Calculated properties

[r2SCAN+rVV10] R3c BiFeO3(11-20) on R-3m Ba3V2O8(01-12): work of separation = 1.37 J/m², shortest distance across = 2.26 Å, interface dipole = 1.38 eV
[r2SCAN+rVV10] Fm3̄m LiF (100)/Fm3̄m SnF₃ (100) interface: work of separation = 0.304 J/m², shortest distance across = 1.88 Å, interface dipole = -1.73 eV
[r2SCAN+rVV10] Fm-3m KCl(100) on F-43m InAs(110), fit 2: work of separation = 0.198 J/m², shortest distance across = 2.75 Å, interface dipole = -1.05 eV
[r2SCAN+rVV10] P4₂/mnm MgF₂ (101)/R3̄ ZnPtF₆ (112̄0) interface, lattice match 2: work of separation = 0.697 J/m², shortest distance across = 1.95 Å, interface dipole = -0.706 eV
[r2SCAN+rVV10] Im3̄m Cs (110)/P6/mmm ThIr₅ (101̄0) interface, lattice match 2: work of separation = 1.39 J/m², shortest distance across = 3.29 Å, contact potential = -3.51 eV
[r2SCAN+rVV10] Fm3̄m Pt (100)/Fm3̄m LiF (100) interface (remark: this method failed a lab check: work of separation): work of separation = 0.566 J/m²
[r2SCAN+rVV10] Im3̄m W (100)/Fm3̄m RbH (100) interface (remark: this method failed a lab check: work of separation): work of separation = 1.05 J/m²
[r2SCAN+rVV10] P2/c InTaO4(110) on Pnma GdAlO3(100): work of separation = 1.71 J/m², shortest distance across = 2.14 Å, interface dipole = 0.953 eV
[r2SCAN+rVV10] P4/mbm Ta₃B₂ (100)/P4₂/mnm SnO₂ (100) interface, lattice match 2 (remark: this method failed a lab check: work of separation): work of separation = 3.99 J/m²
[r2SCAN+rVV10] P4₂/mnm SnO₂ (100)/Cmc2₁ Si₂N₂O (110) interface: work of separation = 2.02 J/m², shortest distance across = 1.66 Å, interface dipole = 0.501 eV
[r2SCAN+rVV10] P3̄m1 MgCl₂ (0001)/F4̄3m ZnSe (110) interface: work of separation = 0.150 J/m², shortest distance across = 3.42 Å, interface dipole = -0.0592 eV
[r2SCAN+rVV10] Fm3̄m AgCl (110)/Pnma LaCrO₃ (100) interface: work of separation = 1.34 J/m², shortest distance across = 2.12 Å, interface dipole = -0.234 eV
[r2SCAN+rVV10] Fm3̄m NaCl (100)/P6₃/mmc MnTe (101̄2) interface: work of separation = 0.237 J/m², shortest distance across = 2.62 Å, interface dipole = -1.47 eV
[r2SCAN+rVV10] P6̄m2 MoC (101̄0)/F4̄3m ZnS (110) interface (remark: this method failed a lab check: work of separation): work of separation = 1.02 J/m²
[r2SCAN+rVV10] Fm3̄m NiSi₂ (111)/Fm3̄m K₂Te (111) interface (remark: this method failed a lab check: work of separation): work of separation = 0.385 J/m²
[r2SCAN+rVV10] P3̄m1 SnSe₂ (0001)/Pnma MoO₃ (100) interface: work of separation = 0.176 J/m², shortest distance across = 3.08 Å, interface dipole = -0.661 eV